[hybrid DFT (HSE06)] c-Si, W at an interstitial site (W_i), charge +1, spin 1/2, about C3v symmetry, nucleus: Si with 4 Si at 2.35 to 2.36 Å, 6.09 Å from the atom with the most spin, mean of 6 alike (remark: sensitive to the k-mesh; the isotropic part lacks core polarization): Fermi-contact hyperfine coupling a for silicon-29 = -4.38 MHz, b(²⁹Si) (A∥ = a + 2b) = -0.56 MHz